First-principles data

| crystal | symmetry | case | method | remark | electron effective mass [electron masses] |
|---|---|---|---|---|---|
| C18H16N4O2 | P-1 | at a pressure of 4 GPa | GLLB-SC | doubtful | 5.33 |